Crystal & System & Functional & Remark & E(+1/0) − E$_{V}$, with E$_{V}$ of Si$_{0.75}$Ge$_{0.25}$ [eV] & E(0/-1) − E$_{V}$, with E$_{V}$ of Si$_{0.75}$Ge$_{0.25}$ [eV] \\
\hline
interstitial H near SiO$_{2}$ on Si-strained Si$_{0.75}$Ge$_{0.25}$(110) & 0.6 Å into the Si0.75Ge0.25 from interface 2, bonded to 2 Si at charge +1, bonded to 1 Si at charge -1 & r²SCAN & one site in one model; a metastable level in HSE06; the same calculation in HSE06 missed its lab check & 0.32 & 0.07 \\